DFT results

* Ca2Au4Al3 (Cmce): r2SCAN 450 nm reflectance 66 %, 550 nm reflectance 70 %, 633 nm reflectance 71 %, 650 nm reflectance 72 %